Simulation summary

Task: estimate the r²SCAN+U result for MgVP2O7 in No. 5.
Answer: V/N 10.9 Å3/atom

Task: estimate the DFT (r2SCAN) result for Ti3Sb2Te in No. 194.
Answer: V/N 22.4 Å3/atom